- SnTlCaLi in F-43m: r²SCAN lattice parameter along the a axis 7.406 angstrom, mass per unit volume 6.051 g/cc, average nearest-neighbor distance 3.207 angstrom, mean interatomic distance between lithium and its 8 nearest neighbouring atoms 3.207 angstrom
- W2B in I4/mcm, Y atom occupying a W lattice site (Y_W), substitution level 1/16: r²SCAN lattice parameter along the a axis 5.603 angstrom, cell parameter along the c axis 4.817 angstrom, mean distance between the dopant and its 15 nearest neighbours 2.845 angstrom, ΔV/V (per-atom volumes) 2.738 %
- Hf3Zr3GeSi2 in P-62m: r²SCAN lattice parameter along the a axis 7.382 angstrom, cell parameter along the c axis 3.731 angstrom, mass per unit volume 8.844 g/cc, average nearest-neighbor distance 2.779 angstrom, mean interatomic distance between hafnium and its 11 nearest neighbouring atoms 3.067 angstrom
- Ga7P3As3Sb in Imm2, Fe substituting for Ga (site 7 of 7), 1 in 14: r²SCAN lattice parameter along the a axis 3.994 angstrom, b 3.982 angstrom, cell parameter along the c axis 39.43 angstrom, mean distance between the dopant and its 4 nearest neighbours 2.395 angstrom, ΔV/V (per-atom volumes) -0.139 %